[DFT-PBEsol] Hf2Ge (I4/mcm), (101)-oriented surface, 8.2 Å thick film: work function = 3.64 eV